Computed values

With GGA-PBEsol, we obtain for InGaSb2 in P3m1 (-3% uniaxial strain along [0001]) a length of lattice vector a of 4.485 angstrom, a unit-cell parameter c of 7.134 angstrom, a theoretical density of 5.721 g/cm³, an average nearest-neighbour interatomic distance of 2.679 angstrom, a shortest Sb nearest-neighbour distance of 2.626 angstrom and a longest Sb–neighbour distance in the first coordination sphere of 2.784 angstrom.
Calculations on ordered Sn0.5Si1.5GeC in Pm, monoclinic (at 15 GPa) with r²SCAN yield an electronic density of states near the Fermi level (within about 0.2 eV) of 0.177 states/eV per atom.